Simulation summary

Formula; Space group; Method; Total magnetic moment per atom [Bohr magnetons per atom]
ordered Cd0.5Zn0.5In2Se2S2; No. 216; r2SCAN+rVV10; 0.00
Mg9Ni7Sn8; F-43m; DFT (r2SCAN); 0.00
Ga2S3; No. 44; DFT (r2SCAN); 0.00
SrNiCu; No. 164; r2SCAN+rVV10; 0.00
MgTa2O6; No. 141; hybrid DFT (HSE06); 0.00
KSiON; No. 19; DFT (r2SCAN); 0.00
CaTa2O4; No. 25; DFT (r2SCAN); 0.00
MgNi3B2; No. 180; DFT (r2SCAN); 0.00
LiSbS2; No. 62; hybrid DFT (HSE06); 0.00
Ba2CdAs2; Cmc21; DFT (r2SCAN); 0.00
Zn3Sn2Ge5P6; No. 217; r2SCAN+rVV10; 0.00
Zn3BeTe4; P-43m; r2SCAN+rVV10; 0.00